First-principles data

In1 Li2 Sb1 Se4 (100) surface (I-4m2), 11.1 Å thick | HSE06 hybrid DFT (remark: doubtful: this k-mesh is coarse for a metal) | ionization potential 4.90 eV
As2 Ba1 Mg2 (100) surface (I4/mmm), 4.3 Å thick | DFT (PBEsol) | ionization potential 3.70 eV
Hf1 S8 Ti1 Zr2 (Pm), 2D slab, 2 ML | DFT-LDA | ionization potential 6.39 eV
As2 Ca2 Cd1 (010) surface (Cmc2_1), 16.2 Å thick | r2SCAN meta-GGA | ionization potential 3.41 eV
orthorhombic AgInS2 (100) surface, 10.5 Å thick | r2SCAN+D4 | ionization potential 5.91 eV
Ca1 Ge1 O6 Se1 (11-20) surface (P312), 7.3 Å thick | MS0 | ionization potential 7.34 eV
Hf2N2Se (P63/mmc), (11-20) surface, 3.6 Å film | r2SCAN meta-GGA | ionization potential 5.85 eV
Be1 S2 Zn1, (010) slab, thickness ≈ 12 Å, indexed as {10-10} in the underlying hexagonal cell | DFT (PBEsol) | ionization potential 6.01 eV
Cs4 O4 Rh1 (100) surface (I4/m), 12.9 Å thick | DFT (PBEsol) (remark: not the ground state) | ionization potential 1.78 eV
BaMgO2 (Pnma), (001) surface, 12.0 Å film | DFT (PBEsol) | ionization potential 4.91 eV
Cd1 Pb3 S1 Se3 (010) surface (Cm), 8.4 Å thick | r2SCAN+rVV10 | ionization potential 4.98 eV
ordered Zr0.5Ti0.5I2, Ta_Zr in a sheet, 1/6 substitution | r2SCAN meta-GGA | ionization potential 4.01 eV
Cs1 O2 Tl1 (11-20) surface (R-3m), 5.3 Å thick | DFT (PBEsol) | ionization potential 4.20 eV
Br1 Cl2 Tl1 (Cm), 2D slab, 1 monolayer | rVV10 (remark: doubtful) | ionization potential 7.49 eV
Br1 Cl1 O2 Tl2 (Pmm2), 2D slab, 1 monolayer | r2SCAN+D3(BJ) (remark: doubtful) | ionization potential 7.80 eV
ordered CdS0.6Se0.4 (010) surface (Cm), 6.3 Å thick | optB88-vdW | ionization potential 5.82 eV